Simulation summary

SevenNet-l3i5 (machine-learned potential) run on monoclinic ordered Mg0.25Zn0.75Se0.25S0.25Te0.5 [C2, No. 5] finished: V/N = 26.5 Å3/atom
GGA-PBEsol run on trigonal ordered Sr0.5Ca0.5AgAs [P-3m1, No. 164] finished: heat of formation = -0.78 eV atom⁻¹
GGA-PBEsol run on Ga5N2As2Sb [R3m], (11-20) surface, 5.6 Å film finished: calculated E_g = 0.48 eV
GGA-PBEsol run on orthorhombic ordered In0.625Ga0.375 [Fmmm, No. 69] finished: polycrystalline transverse sound velocity = 1.081 km/s, Debye temperature (elastic) = 128.8 K
optPBE-vdW run on tetragonal Ba2NbO4(001) [I4/mmm, No. 139], 6.6 Å film (remark: doubtful: it includes the strain energy of another functional's geometry) finished: surface energy per unit area = 0.53 J m-2
HISS run on monoclinic Sr2PtZn [P21/m, No. 11] finished: calculated E_g = 0.00 eV
r²SCAN run on CdZn2SSe2 [I-4m2], (100) surface, 10.0 Å film finished: surface energy per unit area = 0.41 J m-2
HSE run on monoclinic ordered ZnS0.125Se0.5Te0.375 [Pm, No. 6] finished: calculated width of the largest electronic gap close to E_F = 1.534 eV, calculated energy gap between occupied and unoccupied states = 1.534 eV
GGA-PBEsol run on hexagonal Sr6RhGa2 [P-62m, No. 189] finished: V/N = 32.8 Å3/atom
r²SCAN run on hexagonal VAu3(0001) [P63/mmc, No. 194], 6.9 Å film (remark: not the ground state) finished: electron work function = 4.69 eV
MACE-MPA-0 (machine-learned potential) run on monoclinic ZrPS [C2/m, No. 12], neutral Zr self-interstitial, 30-atom cell, from the pure elements finished: formation energy E_f = 1.04 eV
PET-OMAD-S (machine-learned potential) run on trigonal CdHg2Zn3S6 [P3m1, No. 156], neutral Cd self-interstitial, 48-atom cell, from the pure elements finished: formation energy E_f = 1.01 eV